We ran DFT (PBE) on the (110) surface of In2BrI [Amm2] (9.8 Å film) (remark: doubtful: it includes the strain energy of another functional's geometry) and found that its surface energy γ is 0.1 J m⁻².
When the (001) surface plane of B19 TiPd (9.8-Å-thick slab) is calculated with DFT (PBE), the electronic density of states near the Fermi level (within about 0.2 eV) is 1.215 states/eV per atom.
We ran DFT (PBE) on pyrite-type RhSe2 [Pa-3] and found that its electronic density of states near the Fermi level (within about 0.4 eV) is 0.673 states/eV per atom.
We ran optB88-vdW on the (11-20) surface of rhombohedral Sb [R-3m] (10.9 Å film) and found that its electronic density of states near the Fermi level (within about 0.2 eV) is 0.098 states/eV per atom.